Simulation summary

When a tungsten-on-hafnium substitution adjacent to a tin-on-hafnium substitution in monoclinic HfO$_2$ in P2$_1$/c, No. 14 (charge +1, spin 1/2, about C1 symmetry, nucleus: W with 7 O at 1.93 to 2.21 Å, part of the defect and with the most spin) is calculated with r2SCAN on HSE06 geometries (remark: transition-metal guests' couplings missed their lab check; the orbital term is left out, and may be large; the isotropic part lacks core polarization; in a test radical the isotropic part was over 25% off the all-electron value), the axial ¹⁸³W hyperfine coupling b (A∥ = a + 2b) is 33.9 MHz.

When a tungsten-on-hafnium substitution adjacent to a fluorine-on-oxygen substitution in HfO$_4$Zr in Pc, No. 7 (polar orthorhombic phase, Hf and Zr in alternate (001) planes, charge 0, spin 3/2, on the O site with 2 Hf and 1 Zr at a mean 2.11 Å, about C1 symmetry, nucleus: W with 5 O at 2.04 to 2.16 Å and 1 F at 2.20 Å, part of the defect and with the most spin) is calculated with PBEsol on HSE06 geometries (remark: transition-metal guests' couplings missed their lab check; the orbital term is left out, and may be large; the isotropic part lacks core polarization), the axial ¹⁸³W hyperfine coupling b (A∥ = a + 2b) is 3.00 MHz.